formula  case  method  remark  result
the reaction CH3CCH* → CH2CCH* + H* on Al/Cu-terminated θ-CuAl2(101)  -  harmonic transition-state theory on rev-vdW-DF2  this method missed its lab check on barriers  log10(kf/s⁻¹) at 200 °C -1.9; log10(kf/s⁻¹) at 300 °C 0.7; log10(kf/s⁻¹) at 400 °C 2.5; 300 °C reverse rate constant per site at unit coverages, log10(k/s⁻¹) 3.9; log10 of the reaction probability per incident gas molecule at 300 °C -0.4
H2O* → OH* + H* on acac-precovered Ir(211) (1.6 acac/nm²)  1.82 nm² cell, acac: acetylacetonate  harmonic transition-state theory on r2SCAN+rVV10//rev-vdW-DF2  the same calculation in rev-vdW-DF2 missed its lab check on clean surfaces' barriers; the layer rearranges into a lower form than its reference; the layer has a lower arrangement that the search missed; counts from the reactant's rearranged layer; the top may be too high, as its layer is in a higher form than the reactant's; the search may have missed a lower arrangement of the layer  log10(kf/s⁻¹) at 200 °C 6.4; log10(kf/s⁻¹) at 300 °C 7.6; log10(kf/s⁻¹) at 400 °C 8.4
MoF5* + H* → MoF4* + HF* on the Mo/N-terminated β-Mo2N(001) surface  -  harmonic transition-state theory on r2SCAN+rVV10//rev-vdW-DF2  the same calculation in rev-vdW-DF2 missed its lab check on barriers; may include the slab's own magnetism; the path's real top is probably higher; only an estimate, as no saddle converged  200 °C forward rate constant per site at unit coverages, log10(k/s⁻¹) -6.6; 300 °C forward rate constant per site at unit coverages, log10(k/s⁻¹) -3.0; 400 °C forward rate constant per site at unit coverages, log10(k/s⁻¹) -0.5
reaction Ru(dmpd)2* → Ru(CH3C(CH)CHC(CH2)CH3)(dmpd)* + H* on Ru(0001) precovered with 0.6 dmpd per nm²  1.59 nm² cell, dmpd: 2,4-dimethylpentadienyl  harmonic transition-state theory on RPBE//rev-vdW-DF2  may be too fast, as any rise to the separated fragments isn't counted; the reactant is unbound in this method, so this means little  log10(kf/s⁻¹) at 200 °C 11.2; log10(kf/s⁻¹) at 300 °C 11.6; log10(kf/s⁻¹) at 400 °C 11.9
reaction Mo(CH2CHCH2)Cp(CO)2* + O* → Mo(CH2CHCH)Cp(CO)2* + OH* on Mo(110) precovered with 9.1 O per nm²  supercell area of 1.75 nm²  harmonic transition-state theory on rev-vdW-DF2  this method missed its lab check on clean surfaces' barriers; the layer rearranges into a higher form than its reference, and a lower one may exist; may be too fast, as any rise to the separated fragments isn't counted  200 °C forward rate constant per site at unit coverages, log10(k/s⁻¹) -3.5; 300 °C forward rate constant per site at unit coverages, log10(k/s⁻¹) -0.7; 400 °C forward rate constant per site at unit coverages, log10(k/s⁻¹) 1.3
Rh–ring bond cleavage in Rh(cyclo[CCHCHCHCH])(CO)2* on Rh(100) to give adsorbed Rh(CO)2 and adsorbed cyclo[CCHCHCHCH]  -  harmonic transition-state theory on optB88-vdW//rev-vdW-DF2  the same calculation in rev-vdW-DF2 missed its lab check on barriers; an adsorbate's ring lies on the surface, and has nearly left its metal  log10(kf/s⁻¹) at 200 °C 5.8; log10(kf/s⁻¹) at 300 °C 6.9; log10(kf/s⁻¹) at 400 °C 7.8
dissociation of adsorbed cyclo[C(CH2CH3)(SiI)CHCHCHCH] into adsorbed cyclo[C(CH2CH3)(Si)CHCHCHCH] and adsorbed I on the Ni/Si-terminated NiSi(010) slab (axis convention b < a < c)  -  harmonic transition-state theory on r2SCAN+rVV10//rev-vdW-DF2  the same calculation in rev-vdW-DF2 missed its lab check on barriers; the saddle has no imaginary mode on a rigid slab  log10(kf/s⁻¹) at 200 °C 12.2; log10(kf/s⁻¹) at 300 °C 12.2; log10(kf/s⁻¹) at 400 °C 12.2; 300 °C reverse rate constant per site at unit coverages, log10(k/s⁻¹) 10.7
Zn(N(CH3)2)(C2H5)* -> Zn(C2H5)* + N(CH3)2* on W (110)  -  harmonic transition-state theory on optB88-vdW//rev-vdW-DF2  the same calculation in rev-vdW-DF2 missed its lab check on barriers; no saddle, as the path falls straight to the products  log10(kf/s⁻¹) at 200 °C 12.4; log10(kf/s⁻¹) at 300 °C 12.5; log10(kf/s⁻¹) at 400 °C 12.5; 300 °C reverse rate constant per site at unit coverages, log10(k/s⁻¹) 7.9
the reaction SiClI* → SiCl* + I* on Si-terminated HfSi(210) (axes b < c < a)  -  harmonic transition-state theory on rev-vdW-DF2  this method missed its lab check on barriers  log10(kf/s⁻¹) at 200 °C 11.3; log10(kf/s⁻¹) at 300 °C 11.5; log10(kf/s⁻¹) at 400 °C 11.6; 300 °C reverse rate constant per site at unit coverages, log10(k/s⁻¹) 10.6
loss of one H atom from adsorbed CH3NCH to the surface, forming CH3NC* and H*, on Si-terminated Mo5Si3(110)  -  harmonic transition-state theory on rev-vdW-DF2  this method missed its lab check on barriers; the barrier may be too low, as DFT didn't follow the whole path; a much lower path may exist  log10(kf/s⁻¹) at 200 °C 2.8; log10(kf/s⁻¹) at 300 °C 4.9; log10(kf/s⁻¹) at 400 °C 6.4; 300 °C reverse rate constant per site at unit coverages, log10(k/s⁻¹) 5.9
reaction HCl* → Cl* + H* on Si-terminated Mo3Si(110) precovered with 11.8 N per nm²  supercell area of 1.35 nm²  harmonic transition-state theory on optB88-vdW//rev-vdW-DF2  the same calculation in rev-vdW-DF2 missed its lab check on clean surfaces' barriers; the surface itself rearranges; the layer rearranges into a lower form than its reference; an adsorbed state may be short-lived; the layer has a lower arrangement that the search missed; counts from the reactant's rearranged layer; the top may be too high, as its layer is in a higher form than the reactant's; may include a further rebuilding of the surface; the barrier may be far too high, as the top wasn't joined to the reactant; no saddle, as the path falls straight to the products  log10(kf/s⁻¹) at 200 °C 7.6; log10(kf/s⁻¹) at 300 °C 8.5; log10(kf/s⁻¹) at 400 °C 9.1
reaction Ni(tmeda)Cl2* → Ni(CH3N(CH2)CH2CH2N(CH3)CH3)Cl2* + H* on Al-terminated NiAl(100)  tmeda: tetramethylethylenediamine  harmonic transition-state theory on r2SCAN+rVV10//rev-vdW-DF2  the same calculation in rev-vdW-DF2 missed its lab check on barriers; the program warned about an electronic state; may be bound too weakly, as this method favours another spin; the barrier may be far too high, as the path may not begin at the reactant's lowest pose; it probably has a faster way to split  log10(kf/s⁻¹) at 200 °C -0.1; log10(kf/s⁻¹) at 300 °C 2.5; log10(kf/s⁻¹) at 400 °C 4.3; 300 °C reverse rate constant per site at unit coverages, log10(k/s⁻¹) -6.5; log10 of the reaction probability per incident gas molecule at 300 °C 0.0
SiHI* → SiI* + H* on Co/Si-terminated CoSi2(110)  -  harmonic transition-state theory on rev-vdW-DF2  this method missed its lab check on barriers  log10(kf/s⁻¹) at 200 °C 10.0; log10(kf/s⁻¹) at 300 °C 10.5; log10(kf/s⁻¹) at 400 °C 10.9; 300 °C reverse rate constant per site at unit coverages, log10(k/s⁻¹) 7.2
reaction (Cp)* → cyclo[CCHCHCHCH]* + H* on Sc/Si-terminated ScSi(010) (axes c < a < b)  -  harmonic transition-state theory on rev-vdW-DF2  this method missed its lab check on barriers  log10(kf/s⁻¹) at 200 °C -2.5; log10(kf/s⁻¹) at 300 °C 0.2; log10(kf/s⁻¹) at 400 °C 2.0; 300 °C reverse rate constant per site at unit coverages, log10(k/s⁻¹) 3.3
reaction HfCpCl* → HfCl* + (Cp)* on Hf/N-terminated HfN(100)  -  harmonic transition-state theory on RPBE//rev-vdW-DF2  only an estimate, as no saddle converged  log10(kf/s⁻¹) at 200 °C -5.5; log10(kf/s⁻¹) at 300 °C -2.1; log10(kf/s⁻¹) at 400 °C 0.3; 300 °C reverse rate constant per site at unit coverages, log10(k/s⁻¹) 9.1
reaction Co(iPr-amd)2* → Co(iPr-amd)* + iPr-amd* on Co/Si-terminated CoSi(100) precovered with 20.5 Co per nm²  1.56 nm² cell, iPr-amd: N,N'-diisopropylacetamidinate  harmonic transition-state theory on RPBE//rev-vdW-DF2  may include the slab's own magnetism; only an estimate, as no saddle converged; may be too fast, as any rise to the separated fragments isn't counted; may be bound too weakly, as this method favours another spin  log10(kf/s⁻¹) at 200 °C -1.9; log10(kf/s⁻¹) at 300 °C 0.6; log10(kf/s⁻¹) at 400 °C 2.4; log10 of the reaction probability per incident gas molecule at 300 °C -17.4